Calculated properties

Calculations on the (11-20) surface plane of Mg2PbS3 (P-3m1) (3.8 Å thick film) with HLE17 yield an ionization energy of 6.9 eV.
Calculations on a sheet of PtS2 with hybrid DFT (HSE06) yield a computed widest band gap in the vicinity of the Fermi level of 2.774 eV and a computed occupied-unoccupied gap of 2.774 eV.